PBEsol on HSE06 geometries predicts that the Fe(Ga)-Zn(Ga) complex in monoclinic Ga₂O₃ (charge 0, spin 2, on the Ga site with 4 O at a mean 1.84 Å and the Ga site with 6 O at a mean 2.00 Å, about C1 symmetry) has a net spin on all the Fe atoms of 3.15 electrons, a net spin on all the Ga atoms of 0.05 electrons, a net spin on all the O atoms of 0.78 electrons and a net spin on all the Zn atoms of 0.02 electrons. DD-PBE0 on HSE06 geometries gives Fe on Ga's site next to Zn on Ga's site in wurtzite GaN [P63mc] (charge 0, spin 2, about C1 symmetry) a net spin on all the Fe atoms of 3.70 electrons, a net spin on all the Ga atoms of 0.13 electrons, a net spin on all the N atoms of 0.18 electrons and a net spin on all the Zn atoms of -0.01 electrons.